crystal, space group, case, functional, remark, result
palladium monosilicide (PdSi), "Pnma, No. 62", "freestanding 0.61 nm thick membrane with (001) surface orientation, made, atomic layers: 8, termination: Si on Pd (both surfaces), as-cut outer layer spacing: 0.73 Å", r2SCAN, -, "relaxed interlayer spacing d_1,2 (layers numbered from the top) 0.717 Å; relaxed interlayer spacing d_2,3 (layers numbered from the top) 0.595 Å; relaxed interlayer spacing d_3,4 (layers numbered from the top) 0.690 Å"
Cu2Al3, P-3m1, "free-standing 0.43 nm thick (10-10) film, 4 atomic layers, both faces Al-terminated", r2SCAN, -, "relaxed interlayer spacing d_1,2 (layers numbered from the top) 1.114 Å; relaxed interlayer spacing d_2,3 (layers numbered from the top) 1.268 Å; relaxed interlayer spacing d_3,4 (layers numbered from the top) 1.114 Å"
osmium (Os), "P63/mmc, No. 194", "freestanding 0.65 nm thick membrane with (0001) surface orientation, made, 3 layers of atoms, upper face decorated with ordered chlorine adatoms at an areal density of 7.7 nm⁻²", r2SCAN, -, "relaxed interlayer spacing d_1,2 (layers numbered from the top) 2.064 Å; relaxed interlayer spacing d_2,3 (layers numbered from the top) 2.091 Å"
OsAl, "Pm-3m, No. 221", "freestanding 0.64 nm thick membrane with (110) surface orientation, made, 3-layer slab", r2SCAN, -, "relaxed interlayer spacing d_1,2 (layers numbered from the top) 2.099 Å; relaxed interlayer spacing d_2,3 (layers numbered from the top) 2.099 Å"
W2N, I41/amd, "free-standing 0.39 nm thick (001) film, 6 atomic layers, both faces W-terminated and cut 0.14 Å above the next N layer", r2SCAN, -, "relaxed interlayer distance between layers 1 and 2 from the top (negative because their order is reversed) -0.301 Å; relaxed interlayer spacing d_2,3 (layers numbered from the top) 0.449 Å; relaxed interlayer spacing d_3,4 (layers numbered from the top) 1.528 Å"
osmium monosilicide (OsSi), "Pm-3m, No. 221", "freestanding 1.1 nm thick membrane with (111) surface orientation, made, 13-atomic-layer slab with two Si-terminated surfaces", r2SCAN, -, "relaxed interlayer spacing d_1,2 (layers numbered from the top) 0.858 Å; relaxed interlayer spacing d_2,3 (layers numbered from the top) 0.648 Å; relaxed interlayer spacing d_3,4 (layers numbered from the top) 1.009 Å"
purple gold (AuAl2), "Fm-3m, No. 225", "freestanding 0.64 nm thick membrane with (110) surface orientation, made, 3-layer slab", r2SCAN, -, "relaxed interlayer spacing d_1,2 (layers numbered from the top) 2.110 Å; relaxed interlayer spacing d_2,3 (layers numbered from the top) 2.110 Å"
niobium arsenide (NbAs), "I41md, No. 109", "freestanding 1.13 nm thick membrane with (112) surface orientation, made, 10-atomic-layer slab, asymmetric termination, ordered N adsorption on the Nb-terminated top side at a coverage of 3.2 × 10¹⁴ atoms/cm²", r2SCAN, "magnetic here, unlike the bulk, perhaps spuriously", "relaxed interlayer spacing d_1,2 (layers numbered from the top) 0.354 Å; relaxed interlayer spacing d_2,3 (layers numbered from the top) 1.942 Å; relaxed interlayer spacing d_3,4 (layers numbered from the top) 0.386 Å"
cobalt monosilicide (CoSi), "P213, No. 198", "freestanding 1.75 nm thick membrane with (100) surface orientation, made, 32 atomic layers thick, Co/Si termination on both sides, each cut 0.87 Å above the adjacent Co/Si layer, ordered N adsorption on the top side at a coverage of 5.2 atoms/nm²", r2SCAN, "magnetic here, unlike the bulk, perhaps spuriously", "relaxed interlayer distance between layers 1 and 2 from the top (negative because their order is reversed) -0.096 Å; relaxed interlayer spacing d_2,3 (layers numbered from the top) 0.760 Å; relaxed interlayer spacing d_3,4 (layers numbered from the top) 0.168 Å"
titanium monosilicide (TiSi), "Pnma, No. 62", "freestanding 2.93 nm thick membrane with (100) surface orientation, made, atomic layers: 36, termination: Ti on Si (both surfaces), as-cut outer layer spacing: 0.86 Å", r2SCAN, -, "relaxed interlayer spacing d_1,2 (layers numbered from the top) 0.324 Å; relaxed interlayer spacing d_2,3 (layers numbered from the top) 0.770 Å; relaxed interlayer spacing d_3,4 (layers numbered from the top) 0.845 Å"